formula, symmetry, case, functional, remark, result
SrTiO3 in the amorphous state, -, "reaction Ti-O + H2 → Ti-H + H-O of one molecule with one Ti-O bond, local environment of one typical 1.99 Å bond: 5 O around the attacked Ti, 2 Ti and 2 Sr around the departing O, with angles of 86°, 97° and 101° to the bond at the latter", transition-state theory on r²SCAN+rVV10, "not checked against measurements; a learned potential made the glass; other bonds change too; reducing the cations instead may be far more favourable; includes the molecule's move from another atom, where it may react more easily; rough, as the saddle's unstable mode wasn't resolved; no tunnelling or back reaction", "common logarithm of the preexponential factor A in s⁻¹ (T = 25 °C, zero-point contribution included) 13.3; common logarithm of the preexponential factor A in s⁻¹ (T = 400 °C, zero-point contribution included) 13.0; common logarithm of the preexponential factor A in s⁻¹ (T = 900 °C, zero-point contribution included) 12.8"
o-HfO2, Pca2_1, "nearest-neighbor F_O–Al_Hf pair, charge +1, spin 1/2, on the O site with 3 Hf at a mean 2.10 Å, about C1 symmetry, nucleus: Al with 5 O at 1.88 to 1.98 Å, part of the defect, 1.89 Å from the atom with the most spin", DD-PBE0 on HSE06 geometries, "a lower, rearranged state exists; the electron may be partly the host's own; the isotropic part lacks core polarization", a_iso(²⁷Al) -33.2 MHz; ²⁷Al dipolar hyperfine coupling b (A_∥ = a_iso + 2b) 0.74 MHz
N vacancy with added F near the Si3N4/Si(001) interface, -, "in the amorphous Si3N4, 0.3 Å away from interface 1", HSE06, one site in one model; a nearby site is lower; a lower state of another sort isn't counted; the defect moves or rebonds away from this site; includes a wider rearrangement of the stack; not checked against measurements, "E_bind(F) referenced to F interstitial 4.5 Å deep in a-Si3N4, E_F = E_V of Si, positive for binding 5.11 eV"
amorphous In-Ga-Zn oxide (In:Ga:Zn = 3:1:1), -, "Ga atom (neighbours O at 1.86, 1.87, 1.90 and 1.99 Å; nearest metal Zn at 3.14 Å), defect-free, quenched sample 8", LAK ΔSCF on r²SCAN geometries, not checked against measurements; a learned potential made the glass, Ga 2p core-level binding energy shift relative to the Ga average in the defect-free film 0.02 eV
amorphous indium gallium zinc oxide with an atomic ratio of In:Ga:Zn = 3:1:2, -, "In atom (bonded to 5 O; 3.41 Å from the defect) at an O vacancy with one H 2.8 Å away (charge -1; as H on metal; the missing O was bonded to 1 In, 1 Ga and 2 Zn; the metals nearest to the vacant site are Ga at 1.5 Å, In at 1.8 Å, Zn at 2.7 Å, Zn at 2.9 Å and Zn at 3.0 Å)", r2SCAN, "such values missed their lab check, which had only other elements; a learned potential made the glass; it may ionize in a larger cell; metals trap two of the electrons, and in HSE06 such forms are almost never as stable as charge +1; the sign means little, as η is near 1", C_Q(¹¹⁵In) -145 MHz; EFG asymmetry parameter η 0.97
O3 adsorbed on Ir(211) precovered with 1.6 (Cp) per nm², -, 1.82 nm² cell, rev-vdW-DF2, "includes a transfer of charge that depends on the cell, and is probably overstated; an adsorbed state may be short-lived; only a state on top of the layer, and a chemisorbed one may have been missed; it may split as it lands", net QTAIM charge on the adsorbate -0.48 e; adsorbate-induced work function change 0.69 eV; ω_max of the adsorbate (harmonic) 1037 cm^-1
vacant O site in amorphous Sn–Zn oxide (Sn:Zn = 2:1), -, avg. over sites, HSE06 (relaxed in HSE06) + transition-state theory with r²SCAN prefactors, a learned potential made the glass; not checked against measurements, "common logarithm of the vacancy jump frequency in s⁻¹ over the lowest barrier, charge state +2, at 100 °C 4.2; common logarithm of the vacancy jump frequency in s⁻¹ over the lowest barrier, charge state +2, at 250 °C 6.8; common logarithm of the vacancy jump frequency in s⁻¹ over the lowest barrier, charge state +2, at 400 °C 8.3"
rutile GeO2, P42/mnm, "vacancy of O next to a vacancy of O, charge +1, spin 1/2, about C2h symmetry, nucleus: O with 3 Ge at 1.85 to 1.95 Å, 3.14 Å from the atom with the most spin, mean of 4 alike", HSE06, -, site-projected net spin of p character (PAW sphere) 0.008 electrons
gas-phase reaction HfCl4 + Si(CH3)(OSiH3)3 → Hf(CH3)Cl3 + SiCl(OSiH3)3, -, second reactant: a molecular model of a methyl; surface modeled: a low-k organosilicate, ωB97X-D3(BJ), -, ΔS_rxn at 298 K and 1 bar 34.1 J/(mol K)
alpha-Al2O3, R-3c, "C on O's site next to a vacancy of O, net spin 0 μB at charge 0 and 1 μB at charge -1", r2SCAN, a lower electronic state was found; such values missed their lab check, "E_rel (q = 0, from the q = -1 geometry) 1.31 eV; mean number of phonons emitted (Huang–Rhys factor) on relaxing in charge state 0 from the charge -1 geometry 24; ħΩ (charge 0, 0/-1 configuration coordinate) 46 meV; E_rel (q = -1, from the q = 0 geometry) 1.41 eV; mean number of phonons emitted (Huang–Rhys factor) on relaxing in charge state -1 from the charge 0 geometry 26; ħΩ (charge -1, 0/-1 configuration coordinate) 45 meV"
an adlayer of NH2 on Si/Ti-terminated Ti5Si3(0001), -, 1.44 nm² cell, rev-vdW-DF2, not checked against measurements; the surface itself rearranges, "E_f per adsorbate at 14.6 nm⁻² (average, referenced to NH3(g) and H2(g)) -0.27 eV"
OCFO(ads) → CO2(ads) + F(ads) on the Cu(111) surface, -, -, harmonic transition-state theory on optB88-vdW//rev-vdW-DF2, the same calculation in rev-vdW-DF2 missed its lab check on barriers, "log₁₀ of the forward rate constant k_f (s⁻¹) at 200 °C 8.5; log₁₀ of the forward rate constant k_f (s⁻¹) at 300 °C 9.4; log₁₀ of the forward rate constant k_f (s⁻¹) at 400 °C 10.1; log10(k_rev/s⁻¹) at 300 °C, per site at unit coverages 5.2"
AlClF* → AlCl* + F* on the Al-terminated NiAl(100) surface, -, -, harmonic transition-state theory on rev-vdW-DF2, this method missed its lab check on barriers, "log₁₀ of the forward rate constant k_f (s⁻¹) at 200 °C 8.9; log₁₀ of the forward rate constant k_f (s⁻¹) at 300 °C 9.6; log₁₀ of the forward rate constant k_f (s⁻¹) at 400 °C 10.1; log10(k_rev/s⁻¹) at 300 °C, per site at unit coverages 5.6"
gas-phase abstraction TS for Ga(CH3)3 + Br → Ga(CH2)(CH3)2 + HBr, -, S = 1/2 pathway, ωB97X-D3(BJ), -, unsigned imaginary frequency ν_i 67 cm^-1; internuclear distance R(Ga–Br) of the additional bond between the two reactant fragments 3.03 Å; Mayer bond order for the additional inter-reactant Ga-Br bond 0.15; Hirshfeld fragment charge (first reactant) -0.01 e; spin density summed over the first reactant's atoms 0.96
2H-AlN, -, "nearest-neighbor Sc_Al–B_Al pair, charge +1, spin 1/2, about Cs symmetry, nucleus: N with 4 Al at 1.87 to 1.90 Å, 2.91 Å from the atom with the most spin, mean of 2 alike", PBEsol on HSE06 geometries, -, ¹⁴N isotropic hyperfine coupling constant 2.22 MHz; dipolar hyperfine coupling T of ¹⁴N (A∥ = A_iso + 2T) 3.14 MHz; ¹⁴N nuclear quadrupole coupling constant 0.23 MHz; N↑ − N↓ in the atom's Voronoi cell 0.059 electrons
"initially bare Mo(211), after adsorbing 8.3 N per nm²", -, "reaction N(g) → N(surface), 0.97 nm² cell", RPBE//r²SCAN+rVV10, "r2SCAN+rVV10 missed its lab check; a rebuilt layer, which a real surface needn't reach; r2SCAN+rVV10's magnetism here may be an artefact", average reaction energy from zero to this coverage -6.21 eV
reaction Co(iPr-amd)2* → Co(iPr-amd)* + iPr-amd* on Si-terminated CoSi2(111) precovered with 6.1 Co per nm², -, "1.49 nm² cell, iPr-amd: N,N'-diisopropylacetamidinate", RPBE//rev-vdW-DF2, "DFT didn't follow the whole path; may be bound too weakly, as this method favours another spin", transition-state energy relative to the gas-phase reactant 0.42 eV
wurtzite ZnO, P63mc, "Ag on Zn's site next to Sn on Zn's site, charge +2, spin 1/2, about C1 symmetry, nucleus: O with 3 Zn at 1.98 Å and 1 Ag at 2.15 Å, 2.15 Å from the atom with the most spin", HSE06, -, ¹⁷O principal hyperfine coupling constant (smallest in magnitude) -9.33 MHz; ¹⁷O principal hyperfine coupling constant (middle by magnitude) -9.42 MHz; principal component of A(¹⁷O) with the largest absolute value -122 MHz; core-polarisation term of the isotropic ¹⁷O HFCC 32.4 MHz
diamond cubic Si, -, "nearest-neighbor Te_Si–Sb_Si pair, net magnetization 0 μB (q = +3), 1 μB (q = +2)", DD-r²SCAN, "the pair isn't bound at some charges; such barriers missed their lab check, and real ones can be far lower", "E_b (Marcus), electron capture, q = +3 1.16 eV; height of the crossing point above the initial-state minimum in the configuration coordinate diagram, hole capture at q = +2 0.05 eV; Marcus barrier for hole capture in charge state +2 0.05 eV"
ordered Hf0.5Zr0.5O2, Pc, "nearest-neighbor H_i–V_O pair, on the O sublattice with 2 Hf and 2 Zr neighbours, average bond length 2.19 Å, total magnetization 1 μB for q = 0 and 0 μB for q = -1, in a metastable structure at q = 0", HISS, one charge is never the lowest (negative U); the host also self-traps holes; such values missed their lab check, vertical photoluminescence energy for hole capture at charge -1 4.31 eV; Franck-Condon photoionization energy for hole release from charge 0 6.49 eV
SiO2/Si0.75Ge0.25(110) strained to Si, -, "Si dangling bond (backed by three Si, a centre of the Pb family) with N in place of the Si near the interface, 1.0 Å from interface 1 on the Si0.75Ge0.25 side", HISS, one site in one model; not checked against measurements, passivation reaction energy (negative if exothermic) exchanging atoms with N2 molecules and Si (Fermi level at mid-gap of Si0.75Ge0.25) -1.23 eV
Ga2O3 in the amorphous state, -, "O atom (bonded to 3 Ga at 1.84 to 2.04 Å), quenched, defect-free, sample ID 8", r2SCAN, such values missed their lab check; a learned potential made the glass, electric quadrupole coupling constant C_Q of the O-17 nucleus 5.56 MHz; EFG asymmetry parameter η 0.28
diffusion of the interstitial O along the Σ11 (113)[1-10] symmetric tilt grain boundary in L12 Al3Sc, -, -, RPBE, not checked against measurements, defect segregation energy with respect to bulk Al3Sc (negative = bound) -0.99 eV
"BaZrO3 (perovskite, 8 f.u.) with Zr-for-Ba substitution (×1) and Ba vacancy (×1)", -, "lowest-energy supercell configuration found, free of stress, orthorhombic Pmm2, pseudocubic cell edges a ≤ b ≤ c", LDA, "not checked against measurements; the cell is polar, so this may be a frozen ferroelectric's response; includes local shifts around the defects", ionic polarisation using formal charges 23.1 μC/cm²